With vdW-DF-C09, we obtain for LaY3P4 in Pm-3m a calculated bandgap of 0.0 eV.
With LAK, we obtain for HfCuAg in I4mm (on the lattice of HfAuAg) a calculated bandgap of 0.0 eV.
With r²SCAN, we obtain for Sc2HfInC in P4/mmm (+1% uniaxial strain along [110]) a calculated bandgap of 0.0 eV.
With HSE, we obtain for beta-Y2Si2O7 a calculated bandgap of 6.5 eV.